[r2SCAN] SrV2P4O14 (space group P-1): net magnetization = 0.19 μB/atom
[r2SCAN+D3(BJ)] NbWS2Se2 (space group P3m1) (remark: doubtful): density of electronic states g(E) within roughly 0.4 eV on either side of the Fermi level = 0.355 states/eV per atom
[PBE0] ordered AlP0.4As0.6 (space group Imm2): calculated smallest direct gap = 2.690 eV
[r2SCAN] cubic Laves phase Be2Cu: density of electronic states g(E) within roughly 0.2 eV on either side of the Fermi level = 0.146 states/eV per atom